Simulation summary

Task: estimate the r²SCAN result for NaY2S3 (P63/mmc).
Answer: transport spin polarisation Pt (negative for minority spin) 0.00 %, minimum plasma frequency over all directions 0.96 eV, ħω_p (largest principal component) 3.93 eV, ρλ product 29.5 10⁻¹⁶ Ω m², resistivity times electron mean free path along the axis where the product is smallest 20.3 10⁻¹⁶ Ω m² and resistivity scaling figure of merit ρ0 × λ (worst axis) 336.7 10⁻¹⁶ Ω m²

Q: What does r²SCAN+rVV10 give for LiSr2Ge3 (Fddd)?
A: The transport spin polarisation Pt (negative for minority spin) is 0.00 %, the r.m.s. velocity on the Fermi surface is 2.11 10⁵ m/s, the minimum plasma frequency over all directions is 0.65 eV, the ρλ product is 166.5 10⁻¹⁶ Ω m², the resistivity times electron mean free path along the axis where the product is smallest is 111.8 10⁻¹⁶ Ω m² and the resistivity scaling figure of merit ρ0 × λ (worst axis) is 238.7 10⁻¹⁶ Ω m².

Q: What does r²SCAN give for HfTa4Ru (P4mm)?
A: The transport spin polarisation Pt (negative for minority spin) is 0.00 %, the minimum plasma frequency over all directions is 3.38 eV, the ħω_p (largest principal component) is 6.64 eV, the ρλ product is 8.0 10⁻¹⁶ Ω m², the resistivity times electron mean free path along the axis where the product is smallest is 6.0 10⁻¹⁶ Ω m² and the resistivity scaling figure of merit ρ0 × λ (worst axis) is 23.4 10⁻¹⁶ Ω m².

Task: estimate the r²SCAN result for Y2ThRu6 (C2/c).
Answer: transport spin polarisation Pt (negative for minority spin) 0.00 %, minimum plasma frequency over all directions 2.70 eV, ħω_p (largest principal component) 3.95 eV, ρλ product 14.7 10⁻¹⁶ Ω m², resistivity times electron mean free path along the axis where the product is smallest 9.4 10⁻¹⁶ Ω m² and resistivity scaling figure of merit ρ0 × λ (worst axis) 21.4 10⁻¹⁶ Ω m²

Task: estimate the r²SCAN result for Ti7Pd9Sb9 (C2).
Answer: transport spin polarisation Pt (negative for minority spin) 0.00 %, minimum plasma frequency over all directions 0.68 eV, ħω_p (largest principal component) 1.19 eV, ρλ product 77.6 10⁻¹⁶ Ω m², resistivity times electron mean free path along the axis where the product is smallest 48.7 10⁻¹⁶ Ω m² and resistivity scaling figure of merit ρ0 × λ (worst axis) 132.3 10⁻¹⁶ Ω m²

Task: estimate the r²SCAN result for CsHo2Te3 (P-3m1).
Answer: transport spin polarisation Pt (negative for minority spin) 0.00 %, minimum plasma frequency over all directions 0.68 eV, ħω_p (largest principal component) 3.37 eV, ρλ product 39.8 10⁻¹⁶ Ω m², resistivity times electron mean free path along the axis where the product is smallest 27.1 10⁻¹⁶ Ω m² and resistivity scaling figure of merit ρ0 × λ (worst axis) 648.9 10⁻¹⁶ Ω m²

Task: estimate the r²SCAN+rVV10 result for Ag2Sn (P-3m1).
Answer: transport spin polarisation Pt (negative for minority spin) 0.00 %, r.m.s. velocity on the Fermi surface 12.86 10⁵ m/s, minimum plasma frequency over all directions 7.25 eV, ρλ product 10.2 10⁻¹⁶ Ω m², resistivity times electron mean free path along the axis where the product is smallest 9.5 10⁻¹⁶ Ω m² and resistivity scaling figure of merit ρ0 × λ (worst axis) 12.0 10⁻¹⁶ Ω m²

Task: estimate the r²SCAN result for MgScTe2 (Pmma).
Answer: transport spin polarisation Pt (negative for minority spin) 0.00 %, minimum plasma frequency over all directions 2.38 eV, ħω_p (largest principal component) 3.25 eV, ρλ product 28.8 10⁻¹⁶ Ω m², resistivity times electron mean free path along the axis where the product is smallest 20.5 10⁻¹⁶ Ω m² and resistivity scaling figure of merit ρ0 × λ (worst axis) 36.6 10⁻¹⁶ Ω m²